First-principles data

| formula | case | functional | remark | result |
|---|---|---|---|---|
| bare (110)-oriented RuO<sub>2</sub> surface | ordered monolayer of the thiol C6H6S (R-SH → RS* + H*, R = phenyl, H* on a surface anion), surface density 3.4 molecules per nm², 2 in each cell | BEEF-vdW on rev-vdW-DF2 geometries | not checked against measurements; r2SCAN+rVV10's magnetism here may be an artefact; without spin, though the layer may be magnetic | reaction energy per molecule (from the uncoated surface and the gas, negative if favourable) -1.72 eV |
| OH-terminated amorphous SiO<sub>2</sub> (4.1 OH nm⁻²) | etch step (*O)3SiF + Cl2(g) → (*O)2SiClF + *OCl (Cl2 breaking the Si-O back bond), Si site with initial bond lengths Si-F 1.59 Å and Si-O 1.60, 1.63, 1.63 Å, breaking the 1.63 Å bond, 1.45 nm² cell | r2SCAN+rVV10 | one patch of a glass that a learned potential made; one site of one small amorphous model; the reference surface relaxed to a lower form; the surface is metastable, as it has a lower form; charges from the smooth valence density | total Bader charge of the atoms that came from the gas (with the products adsorbed) -0.52 e |